First-principles data

Task: estimate the PBEsol result for CsNaPH (P3m1, No. 156) (at p = 1 GPa).
Answer: calculated lowest direct bandgap 1.556 eV

Task: estimate the r²SCAN+rVV10 result for Au2AgAl intermetallic (C2/m, No. 12) (using the Au2AgZn cell parameters).
Answer: density of states within about 0.2 eV of the Fermi energy 0.236 states/eV per atom and average vF 10.39 10⁵ m/s

Task: estimate the r2SCAN result for the cesium beryllium antimonide Cs4BeSb2 (R-3m, No. 166).
Answer: E_form -0.53 eV per atom

Q: What does HSE12s+SOC give for TaCu intermetallic (P-6m2, No. 187)?
A: The density of states within about 0.2 eV of the Fermi energy is 0.519 states/eV per atom, the average vF is 5.926 10⁵ m/s, the shear modulus (VRH average) is 54.64 GPa, the Hill Young's modulus EH is 146.4 GPa, the C11 is 256.0 GPa and the C12 is 163.2 GPa.

Task: estimate the HSE06 result for RbCdInI6 (P312).
Answer: calculated energy band gap 2.66 eV

Q: What does r2SCAN give for Ga2SiSe (I-42d, No. 122)?
A: The a-axis length is 5.679 Å, the unit-cell edge length c is 11.48 Å, the ρ is 4.421 g/cc, the mean nearest-neighbor separation is 2.428 Å, the d_min(Si–first shell) is 2.384 Å and the largest Si–ligand distance in the first coordination shell is 2.384 Å.

Task: estimate the LMBJ result for GaAl3P3Sb (Cm, No. 8) (at p = 1 GPa).
Answer: calculated energy band gap 0.99 eV

Task: estimate the LDA result for CoIn4 (I4/mmm).
Answer: average volume per atom 21.7 Å3/atom

Task: estimate the r²SCAN+SOC result for AuPd2In3 intermetallic (P4/mmm, No. 123).
Answer: calculated energy band gap 0.00 eV

Q: What does SCAN give for tantalum diarsenide (P-1, No. 2)?
A: The calculated energy band gap is 0.00 eV.

Task: estimate the PET-OMat-S (machine-learned potential) result for the lanthanum palladium phosphide LaPdP (F-43m, No. 216).
Answer: lowest zone-center optical phonon frequency (negative if imaginary) 98.77 cm⁻¹

Q: What does r2SCAN give for Li5CuO4 (C2/m)?
A: The lowest zone-center optical phonon frequency (negative if imaginary) is 253.2 cm⁻¹, the relative permittivity εr (electronic contribution, averaged over directions) is 4.105 and the static refractive index n(0) averaged over directions is 2.026.